* CaAcPuO6 [P-31c]: r²SCAN+U mean Bader basin volume (Ca) 11.9 Å³, mean Bader basin volume (Ac) 23.4 Å³, mean Bader basin volume (Pu) 13.0 Å³, mean Bader basin volume (O) 16.5 Å³
* YNi2Zn [P63/mmc]: DFT-r2SCAN mean Bader basin volume (Y) 15.6 Å³, mean Bader basin volume (Ni) 16.7 Å³, mean Bader basin volume (Zn) 15.7 Å³
* La₆Ir₃P [P2₁/m]: DFT-r2SCAN mean Bader basin volume (La) 25.4 Å³, mean Bader basin volume (Ir) 34.9 Å³, mean Bader basin volume (P) 34.1 Å³
* La2BeSiN [P21/m]: DFT-r2SCAN mean Bader basin volume (La) 22.9 Å³, mean Bader basin volume (Be) 3.7 Å³, mean Bader basin volume (Si) 35.2 Å³, mean Bader basin volume (N) 17.1 Å³